Simulation summary

inverse trirutile WV₂O₆ by SOGGA -> net spin moment 0.44 μB per atom
HoTlSe₂ (R3̄m), (112̄0) surface plane, t_film = 4.1 Å by PBEsol -> net spin moment 1.00 μB per atom
LiTiSi₂O₆ clinopyroxene (C2/c) by PBEsol -> net spin moment 0.10 μB per atom
VRu₂Si (P4₂/mmc) by r2SCAN -> net spin moment 0.23 μB per atom